DFT results

Within RPBE at r²SCAN's lattice, the La$_{Al}$–C$_{Al}$ complex in α-alumina (charge +1, C1 symmetry, local vibrational mode: the 3rd highest of 3, mostly of atoms other than the defect's C) (remark: its lab check passed, but had no case like this) is found to have a harmonic vibrational wavenumber of 1038 cm^-1.

Within RPBE//rev-vdW-DF2, SiH2I2 adsorbed on Si-terminated IrSi(011) (axes b < a < c) precovered with 2.5 CH2CHCH2 per nm² (lateral cell area: 1.57 nm²) (remark: the same calculation in rev-vdW-DF2 missed its lab check on clean surfaces; it may split as it lands; an adsorbed state may be short-lived; it binds differently on the clean surface) is found to have a ΔE$_{ads}$ relative to the clean surface (positive = weaker adsorption) of 0.03 eV.

Within rev-vdW-DF2, SiHCl$_{3}$ adsorbed on the I-precovered Si-terminated C54-TiSi$_{2}$(111) surface (5.9 I/nm²) (lateral cell area: 1.36 nm²) (remark: the layer has a lower arrangement that the search missed) is found to have a longest chlorine-silicon bond length in the adsorbate of 2.05 angstrom and a d_Si–H of the adsorbed species of 1.48 angstrom.

Within r2SCAN meta-GGA, an O atom (bonded to 1 In and 3 Ga; to 3 Ga without the defect; 2.62 Å from the defect) at an O vacancy holding two H (charge +2; as one H on metal and a hydroxyl; the missing O was bonded to 2 In, 1 Ga and 1 Zn; nearest metals Zn at 1.8 Å, Ga at 1.9 Å, In at 2.8 Å, In at 2.8 Å and In at 3.2 Å) in amorphous In-Ga-Zn oxide (In:Ga:Zn = 3:2:1) (remark: not checked against measurements; a learned potential made the glass; without the cell's charged background, about 0.2 eV higher per unit of positive charge; with the core hole its sign may differ) is found to have an initial-state chemical shift of the O 1s binding energy from its mean in the defect-free film of 0.51 eV and an O 1s binding energy shift in the initial-state approximation, relative to the same atom without the defect of 0.24 eV.

gaseous MnCp(CO)2(PH3) (name: dicarbonyl(cyclopentadienyl)(phosphine)manganese) was studied in B2GP-PLYP-D3(BJ)//ωB97X-D3(BJ) (remark: not checked against measurements; another form is lower in this method; spin-contaminated; an electronic state is unsure), where its negative-ion vertical detachment energy (ion made up of loosely held fragments) equals 1.77 eV.

Within HSE06 on r²SCAN geometries, a Zn atom (bonded to 4 O; 3.90 Å from the defect) at an O vacancy with one H 4.0 Å away (charge -1; as H on metal; the missing O was bonded to 4 Zn; the metals nearest to the vacant site are In at 1.9 Å, Zn at 2.0 Å, Zn at 2.0 Å, Zn at 2.0 Å and In at 3.2 Å) in a-In-Zn-O (cation ratio In:Zn = 1:5) (remark: such values missed their lab check; a learned potential made the glass; it may ionize in a larger cell; metals trap two of the electrons, and in HSE06 such forms are almost never as stable as charge +1) is found to have a C_Q(⁶⁷Zn) of 33.2 MHz.

Within r²SCAN+rVV10//rev-vdW-DF2, the reaction Ni(acac)2* + H* → Ni(acac)* + Hacac* on Ni/Si-terminated NiSi(010) (axes b < a < c) (Hacac: acetylacetone (enol), acac: acetylacetonate) (remark: the same calculation in rev-vdW-DF2 missed its lab check; the surface itself rearranges; a lower minimum lies just before the saddle; only an estimate, as no saddle converged) is found to have an activation barrier from reactants adsorbed at infinite separation of 1.32 eV.

Within RPBE//r²SCAN+rVV10, the clean (110) surface of rutile-phase SnO$_{2}$ following HF adsorption to a coverage of 7.0 molecules/nm² (A = 1.29 nm² per surface cell) (remark: sensitive to the slab's thickness) is found to have a modification-induced vacuum level shift, measured against the potential deep inside the slab of 0.55 eV.

An N atom (in C5H12CuNO; bonded to 3 C and Cu) of the adsorbed product of the step O-H* + Cu(dmap)2 → O-Cu(dmap)* + Hdmap (dmap = 1-dimethylamino-2-propoxo) on α-cristobalite SiO$_{2}$(101) surface with 4.9 single silanol groups per nm² (coverage 0.61 × 10¹⁴ cm⁻²) was studied in r²SCAN ΔSCF on r²SCAN+rVV10 geometries (remark: not checked against measurements; the product may have lower forms), where its N 1s chemical shift referenced to the nitrogen atom bonded to 3 H in the free NH$_{3}$ molecule equals 0.82 eV, its initial-state contribution to the nitrogen 1s chemical shift from nitrogen with 3 bonded hydrogen neighbours in NH$_{3}$ vapour equals 3.49 eV and its core-hole screening part of the N 1s CLS relative to N coordinated to 3 H in an isolated NH$_{3}$ molecule equals -2.67 eV.

Within r²SCAN+rVV10, the (10-10) surface of wurtzite (P63mc) GaN (with water at a chemical potential of -1.0 eV from a free molecule's energy at 0 K, lowest termination found) (remark: this method missed its lab check) is found to have a γ$_{s}$ of 0.54 J m⁻².

An O atom (neighbours Zn at 1.95 Å (which has 4 O), Zn at 2.00 Å (4 O), Zn at 2.03 Å (5 O), In at 2.10 Å (5 O)) in a-InGaZnO (In:Ga:Zn = 2:1:2) (defect-free quenched configuration #5, spectral broadening 1 eV, measured ZnO peak used as the energy calibration standard) was studied in LAK with a full core hole on r²SCAN geometries (remark: not checked against measurements; a learned potential made the glass), where its O K-edge absorption intensity at the top of peak 1 of 2 (as a cross section) equals 0.95 Mb and its maximum cross-section σ$_{max}$ of O K-edge absorption peak 2 of 2 equals 0.64 Mb.

Within rev-vdW-DF2//r²SCAN+rVV10, the reaction N(surface) + 3/2 F2(g) → 3 F(surface) + 1/2 N2(g) on AlN(0001) with a 3/4 ratio of F to top-layer Al, after replacement of 6.0 N per nm² with 3 F per N (A = 1.00 nm² per surface cell) (remark: not checked against measurements; a rebuilt layer, which a real surface needn't reach; the polar slab has an unscreened field) is found to have a mean reaction energy between zero coverage and this coverage of -11.17 eV.

An ordered monolayer of the phosphonic acid C18H39O3P (R-PO(OH)2 → RPO3* + H2, R = octadecyl) on pristine Ru(0001) (packing density 3.17 molecules/nm², 1 per supercell) was studied in r²SCAN+rVV10 on rev-vdW-DF2 geometries (remark: this kind of calculation missed its lab check; such changes were mostly too negative), where its work-function modification Δϕ due to the coating equals -0.96 eV.

Bi$_{Y}$ in cubic yttrium oxide (on Y bonded to 6 O at 2.28 Å on average, magnetization 0 μB per cell at charge 0 and 1 μB per cell at charge -1) was studied in DD-r²SCAN + one-dimensional multiphonon theory with HSE06 coupling (remark: one charge is never the lowest (negative U); such values missed their lab check badly, and real capture can be far faster), where its σ$_{n}$ (direct multiphonon, 300 K, q = 0) equals 5.5e-15 cm².

Au on Si's site next to interstitial Mn in diamond cubic Si [Fd-3m] (in its lowest form at each charge) was studied in r2SCAN meta-GGA, where its trace of the relaxation volume tensor for q = +1, E$_{F}$ at the VBM equals 9.7 Å3, its relaxation volume in charge state +1 with the Fermi level at the conduction band minimum equals 6.9 Å3, its linear strain dependence of the formation energy under in-plane biaxial tension on (001), defect charge +1, Fermi level pinned at the valence band edge equals -74 meV/%, its dE_f/dε for uniaxial stress ∥ [110] (ε > 0 in tension, q = +1, E$_{F}$ = E$_{VBM}$, min. over orientations) equals -69 meV/% and its maximum strain derivative of the defect formation energy over orientations, uniaxial tension along [110], charge state +1, Fermi level at the VBM equals -1 meV/%.

Within DFT-LDA, antipolar orthorhombic Pbca ZrO$_{2}$ (epitaxially strained to the (011) plane of the polar phase at -2% biaxial strain, in its own lowest-energy orientation) (remark: not checked against measurements) is found to have an energy referenced to the polar Pca21 film of -15.6 meV per formula unit.

Within ωB97X-D3(BJ), the transition state of the gas-phase ligand exchange W((CH3)3CN)2(N(CH3)2)2 + SiH2Cl2 → W((CH3)3CN)2(N(CH3)2)Cl + SiH2ClN(CH3)2 (singlet-state reaction) is found to have a breaking W–N bond length of 2.21 angstrom, a Mayer bond order of the breaking W–N bond of 0.45, a breaking Si–Cl bond length of 2.26 angstrom, a Mayer bond order of the breaking Si–Cl bond of 0.78, a forming W–Cl bond length of 2.75 angstrom and a Mayer bond order of the forming W-Cl bond of 0.33.

Within r²SCAN+rVV10//rev-vdW-DF2, TaCl* → Ta* + Cl* on Al$_{3}$Ta(110), Al termination, I precoverage 2.9 nm⁻² (lateral cell area: 1.4 nm²) (remark: this method puts whole depositions too far uphill; an adsorbed state may be short-lived) is found to have a reaction energy for separately adsorbed reactants and products of 0.19 eV.

Within BEEF-vdW on rev-vdW-DF2 geometries, an ordered monolayer of the thiol C8H18S (R-SH → RS* + ½ H2, R = octyl) on bare WC(0001), ending in W (packing density 4.55 molecules/nm², 1 per supercell) (remark: not checked against measurements) is found to have a monolayer formation energy per molecule from the uncoated substrate and the vapor (negative values favorable) of -2.49 eV and a WF of the uncoated surface of 5.09 eV.

Within TASK on r²SCAN geometries, orthorhombic MgZnO$_{2}$ (Pmc2₁) doped with In at 3.12% of the Mg sites, i.e. 6.6×10²⁰ In per cm³ (ordered alloy, periodic dopants in charge state q = 0, undoped lattice parameters from r2SCAN, w/o SOC) (remark: not checked against measurements) is found to have a calculated band gap E$_{g}$ of the undoped host of 3.782 eV.

the gas-phase abstraction Ir(acac)3 + CH3 → Ir(CH3C(O)CHC(CH2)O)(acac)2 + CH4 (acac: acetylacetonate) was studied in transition-state theory with Eckart tunneling on PW6B95-D3(BJ)//ωB97X-D3(BJ) (remark: not checked against measurements), where its log10 of the high-pressure-limit rate constant (cm³ molecule⁻¹ s⁻¹) at 100 °C equals -16.3, its log10 of the high-pressure-limit rate constant (cm³ molecule⁻¹ s⁻¹) at 200 °C equals -15.7, its log10 of the high-pressure-limit rate constant (cm³ molecule⁻¹ s⁻¹) at 300 °C equals -15.2 and its log10 of the high-pressure-limit rate constant (cm³ molecule⁻¹ s⁻¹) at 400 °C equals -14.9.

CH$_{3}$CH$_{2}$OH* → CH$_{3}$CH$_{2}$O* + H* on Mo(110) precovered with 4.5 N(CH$_{3}$)$_{2}$/nm² (lateral cell area: 1.12 nm²) was studied in optB88-vdW//rev-vdW-DF2 (remark: the same calculation in rev-vdW-DF2 missed its lab check on clean surfaces' barriers; the layer rearranges into a higher form than its reference, and a lower one may exist; it binds differently on the clean surface), where its transition-state energy relative to that on the clean surface, both referenced to the gas phase equals 0.53 eV.

the Ru-on-Al substitutional defect at a CsCl-type RuAl Σ5 (210)[001] symmetric tilt CSL boundary (GB solute coverage = 2.51 atoms nm⁻²) was studied in r2SCAN meta-GGA, where its minimum Ru-Ru internuclear distance equals 2.57 angstrom, its closest Ru-Al approach equals 2.72 angstrom and its solute-induced expansion normal to the boundary (relative to the clean boundary) equals 0.02 angstrom.

Within r²SCAN+rVV10//rev-vdW-DF2, the splitting of adsorbed AlH(CH$_{3}$)$_{2}$ into adsorbed Al(CH$_{3}$)$_{2}$ and one hydrogen adatom on the Al-terminated (001) face of theta-phase CuAl$_{2}$ precovered with iodine at an areal density of 6.8 atoms/nm² (lateral cell area: 1.46 nm²) (remark: the same calculation in rev-vdW-DF2 missed its lab check on clean surfaces' barriers; the surface itself rearranges; an adsorbed state may be short-lived; the layer rearranges into a higher form than its reference, and a lower one may exist) is found to have an activation energy from the adsorbed reactant of 0.86 eV.

Bi on Se's site in Ge4Se3S [P-1] (an ordered alloy, on the 2i site with 3 Ge neighbours at a mean 2.57 Å) was studied in DD-RSH-CAM (remark: spin-orbit coupling matters here, and is left out; may be too deep; a charge may not be stable; this method missed its lab check), where its acceptor ionization energy (0/-1) equals 0.49 eV and its transition level ε(0/-1) measured down from the CBM equals 0.93 eV.

Within r²SCAN+rVV10, the reaction Si-O + H2S → Si-SH + H-O of one molecule with one Si-O bond in phosphosilicate glass with one P to eight Si (modelled as Si32P4O74) (at one 1.63 Å bond picked for a low transition state, with the attacked Si bonded to 4 O, and the leaving O to 2 Si at an angle of 127° to the bond, in the product) (remark: the glass is a bond-switching model) is found to have a partial charge of the attacked silicon from Bader analysis of 3.14 e, a Bader effective charge of the departing O atom of -1.48 e, a QTAIM charge of the molecule's S atom of -0.62 e and a net atomic charge of the transferred H from Bader analysis of 0.63 e.

an extra Sn atom in amorphous silicon oxycarbide with 9% C and no H (charge 0, mean over cells) was studied in PBEsol on r²SCAN geometries (remark: not checked against measurements; the glass is a bond-switching model; a lower path may be missing), where its energy barrier to migrate 10 Å from the most stable site equals 2.96 eV.

an unsupported (110) slab of rutile TiO$_{2}$ (space group P42/mnm) containing 6 cation layers (2×1 cell, bare, 1 Mg and 1 V_O per 38 Å² cell with Mg substituted for Ti, dopants in the middle layers) was studied in one-shot HSE06 on r²SCAN+rVV10 orbitals and geometries (remark: not checked against measurements; the k-mesh can miss a band edge), where its ionization energy of the surface with the higher vacuum level equals 8.44 eV and its ionization energy (IE) on the side with the lower vacuum energy equals 8.09 eV.

Within ωB97M-V//ωB97X-D3(BJ), the gas-phase oxidative addition Ir(hfac)(CO)2 + CH4 → IrH(hfac)(CH3)(CO)2 (hfac: hexafluoroacetylacetonate) (remark: this method missed its lab check on activation energies) is found to have a ΔH‡(298 K) relative to separated reactants on the singlet surface of 145.3 kJ/mol.

The reaction Hf-O + NH3 → Hf-NH2 + H-O of one molecule with one Hf-O bond in a-HfAl$_{2}$O$_{5}$ (one site picked for a low TS, d(Hf–O) = 3.89 Å, CN(attacked Hf) = 6 O, CN(leaving O) = 1 Al + 2 Hf, angles to the bond at O = 64°, 67°, 134°) was studied in transition-state theory on r²SCAN+rVV10 (remark: not checked against measurements; a learned potential made the glass; other bonds change too; the search is unsure in glasses with a metal; the attacked bond doesn't fully break; a higher saddle may lie on the way; no tunnelling or back reaction), where its intrinsic rate constant at 400 °C with the molecule in place at the bond (log10 of the value in s⁻¹) equals 10.3 and its intrinsic rate constant at 900 °C with the molecule in place at the bond (log10 of the value in s⁻¹) equals 11.5.

Within DD-RSH-CAM, Cl$_{S}$ in ordered GeSe$_{0.25}$S$_{0.75}$ [No. 2] (ordered-alloy cell, site 2i, Ge coordination number 3, mean interatomic distance to these Ge atoms 2.44 Å) (remark: this method missed its lab check) is found to have a highest stable charge q of 1 e and a lowest stable defect charge state of -1 e.

cubic rocksalt (B1) GaN with beryllium and germanium substituting 16.7% and 16.7% of the cations, respectively (zero pressure, one Ga$_{32}$Be$_{8}$Ge$_{8}$N$_{48}$ SQS) was studied in DFT-LDA (remark: not checked against measurements), where its a lattice parameter equals 4.162 angstrom.